DFT results

NV⁻ center with Sn at a back site in 3C-SiC with 1.1% ¹³C and 4.7% ²⁹Si by VASP (PBE) and PyCCE -> C-13 Fermi contact constant AFC at C1 60.1 MHz, nuclear memories per centre 0.480, effective transverse relaxation time T2* 2.09 µs, spin-echo coherence time 1.39 ms
3C-SiC:NV⁻ (3% C-13, 6% Si-29) at an applied strain of (−1.5, −1.5, 0)% by our DFT code (PBE, 216 sites) and PyCCE -> C-13 Fermi contact constant AFC at C1 61.4 MHz, nuclear memories per centre 1.03, effective transverse relaxation time T2* 0.435 µs, spin-echo coherence time 0.959 ms
NV⁻ defect in diamond containing 3.5% carbon-13 and strained by (−2, 0, 0)% by our DFT code (PBE, 216 sites) and PyCCE -> C-13 Fermi contact constant AFC at C1 129 MHz, nuclear memories per centre 1.22, effective transverse relaxation time T2* 0.440 µs, spin-echo coherence time 0.281 ms